## HfGeS (I4/mmm)
r2SCAN meta-GGA results
bulk modulus: 133 GPa